Computed values

crystal & space group & method & result \\
\hline
calcium copper zinc antimonide Ca$_2$CuZn$_2$Sb$_3$ & P6$_3$/mmc, No. 194 & r2SCAN+rVV10 & imaginary dielectric function ε$_2$ (interband only) at 3 eV 22; imaginary dielectric function ε$_2$ (interband only) at 5 eV 9.6 \\
Ti$_5$Mo intermetallic & P4/mmm, No. 123 & r2SCAN & formation energy from the elements 0.04 eV per atom \\
lead manganese oxide PbMn$_2$O$_6$ & P$\bar{3}$1m, No. 162 & r2SCAN+U & mean atomic volume 10.7 Å3/atom \\
WNi$_2$Pt$_6$ intermetallic & C2/m, No. 12 & r2SCAN & distance between the nearest nickel and platinum atoms 2.64 angstrom; distance between the nearest tungsten and platinum atoms 2.64 angstrom; smallest platinum–platinum separation d$_{min}$ 2.69 angstrom \\
Sr$_3$O$_5$H$_4$ & P$\bar{3}$m1, No. 164 & r2SCAN+rVV10 shifted to the HSE06 gap & static index of refraction (electronic only) 1.62; ε$_∞$ 2.63; optical constant n at 589 nm 1.64; static electronic birefringence 0.017; birefringence at a wavelength of 589 nm 0.022; ν$_d$ 47 \\
Sm2O2Se & P-3m1 & r2SCAN & oxygen electric field gradient (V$_{zz}$) -1.70 ×10²¹ V/m²; EFG asymmetry parameter η at the O site 0.00; O quadrupolar coupling magnitude 1.05 MHz; max. NQR freq. (O) 0.315 MHz; selenium electric field gradient (V$_{zz}$) 5.23 ×10²¹ V/m²; EFG asymmetry parameter η at the Se site 0.00 \\
CsBe2F5 & C2 & r2SCAN & distance between the nearest beryllium and fluorine atoms 1.49 angstrom; distance between the nearest cesium and fluorine atoms 2.97 angstrom \\
AmHP$_4$O$_{12}$ & P$\bar{1}$, No. 2 & r2SCAN & number of 3p electrons per phosphorus atom in filled states 1.0; occupied P 3p band center relative to the valence band maximum -7.44 eV; number of 2p electrons per oxygen atom in filled states 4.8; occupied O 2p band center relative to the valence band maximum -4.95 eV \\
La$_3$MnAl$_3$Sn$_2$ intermetallic & P$\bar{6}$2m, No. 189 & r2SCAN & Mn quadrupolar coupling magnitude 30.2 MHz; max. NQR freq. (Mn) 9.07 MHz; aluminum electric field gradient (V$_{zz}$) -1.76 ×10²¹ V/m²; EFG asymmetry parameter η at the Al site 0.24; Al quadrupolar coupling magnitude 6.24 MHz; max. NQR freq. (Al) 1.85 MHz \\
WNi$_6$Pt$_2$ intermetallic & P$\bar{1}$, No. 2 & r2SCAN & avg. Bader charge (W) 1.04 e; avg. Bader charge (Ni) 0.05 e; avg. Bader charge (Pt) -0.66 e \\
PbMn5Cl12 & C2/m & r2SCAN+U+rVV10 & lead electric field gradient (V$_{zz}$) 8.59 ×10²¹ V/m²; EFG asymmetry parameter η at the Pb site 0.01 \\
Ac2CuP2O & C2/m & r2SCAN & m$_e$* (DOS) 0.71 m_0; CB effective density of states at 300 K 1.5e+19 cm⁻³; gap to the next-higher conduction band 0.68 eV; valence-band hole effective mass 0.57 m_0; density of states effective mass of holes 1.6 m_0; valence-band effective DOS at 300 K 4.9e+19 cm⁻³ \\
La$_2$Au$_4$ZnBi intermetallic & P$\bar{3}$m1, No. 164 & r2SCAN & ρλ along the worst axis 51.5 ×10⁻¹⁶ Ω m² \\
AgGa$_8$Al$_5$ intermetallic & I$\bar{4}$, No. 82 & r2SCAN & absorption cross section per unit volume of a small sphere in water from 400 to 700 nm 5.5 μm²/μm³; absorption cross section per unit volume of a small sphere in water from 700 to 1350 nm 1.8 μm²/μm³ \\
magnesium chromium vanadium oxide Mg$_6$CrVO$_8$ & P4/mmm, No. 123 & r2SCAN+U & real part of the dielectric function at 633 nm 2.7; dielectric loss factor ε″ at 633 nm wavelength 0.17 \\
RhSrAsO$_6$ & P312, No. 149 & r2SCAN & avg. Bader charge (Sr) 1.72 e; avg. Bader charge (Rh) 1.84 e; avg. Bader charge (As) 2.84 e; avg. Bader charge (O) -1.07 e \\
HfNi$_{12}$Ga$_3$ intermetallic & P4/mmm, No. 123 & r2SCAN & hafnium electric field gradient (V$_{zz}$) 2.06 ×10²¹ V/m²; EFG asymmetry parameter η at the Hf site 0.00; Hf quadrupolar coupling magnitude 168 MHz; max. NQR freq. (Hf) 36.0 MHz \\
sodium thallium cadmium fluoride NaTlCdF$_6$ & P4$_2$nm, No. 102 & r2SCAN & formation energy from the elements -2.39 eV per atom \\
bismuth copper sulfide BiCu$_6$S$_6$ & Cm, No. 8 & r2SCAN & partial DOS of Bi 6s states at E$_F$ per eV and Bi atom 0.16; partial DOS of Bi 6p states at E$_F$ per eV and Bi atom 0.051; partial DOS of Cu 3d states at E$_F$ per eV and Cu atom 0.50; partial DOS of S 3p states at E$_F$ per eV and S atom 0.68 \\
PdSb$_2$O$_4$ & P4/ncc, No. 130 & r2SCAN & real part of the dielectric function at 633 nm 7.1; dielectric loss factor ε″ at 633 nm wavelength 1.0 \\
CaPtZn11 & C2/m & r2SCAN & stiffness coefficient c$_{11}$ 131 GPa; stiffness coefficient c$_{12}$ 64.4 GPa; stiffness coefficient c$_{13}$ 74.3 GPa; stiffness coefficient c$_{22}$ 137 GPa; stiffness coefficient c$_{23}$ 76.1 GPa; stiffness coefficient c$_{33}$ 134 GPa \\
Ba$_6$PN$_2$F$_3$ & C2/m, No. 12 & HSE06 & calculated smallest direct gap 1.86 eV; calculated E$_g$^SOC 1.86 eV \\
strontium cobalt hafnium oxide Sr$_2$CoHfO$_6$ & Fm$\bar{3}$m, No. 225 & r2SCAN+U & formation energy from the elements -2.80 eV per atom \\
AgRbPS$_3$ & C2/m, No. 12 & r2SCAN+rVV10 & ⟨V$_{Bader}$⟩(Rb) 26.1 Å3; ⟨V$_{Bader}$⟩(Ag) 25.0 Å3; ⟨V$_{Bader}$⟩(P) 11.0 Å3; ⟨V$_{Bader}$⟩(S) 29.0 Å3 \\